First-principles data

Q: What does r2SCAN give for CeRu3B2 (space group P6/mmm)?
A: The shear modulus is 111 GPa and the Young's modulus is 289 GPa.

Q: What does HSE06 give for MgO₈V₄ (space group Imm2, orthorhombic)?
A: The volume is 11.2 Å³/atom.

Q: What does RPBE give for Sr3Ni4Ge4 (space group Immm)?
A: The adsorption energy of H by RPBE is -0.48 eV, the adsorption energy of O by RPBE is -0.99 eV and the adsorption energy of H less that of O by RPBE is 0.51 eV.

Q: What does r2SCAN give for tau-boride B₆Ni₂₁Sn₂?
A: The bulk modulus is 236 GPa.